First-principles data

We ran LAK on r2SCAN geometries on an O atom (bonded to 1 In, 1 Ga and 2 Zn; 2.83 Å from the defect) at an O vacancy holding two H (charge +2; as one H on metal and a hydroxyl; the missing O was bonded to 3 In and 1 Zn; nearest metals In at 2.0 Å, In at 2.3 Å, In at 2.4 Å, Zn at 2.4 Å and Zn at 3.0 Å) in InGaZnO4 in the amorphous phase (remark: such values missed their lab check; a learned potential made the glass) and found that its ¹⁷O C_Q is 3.79 MHz.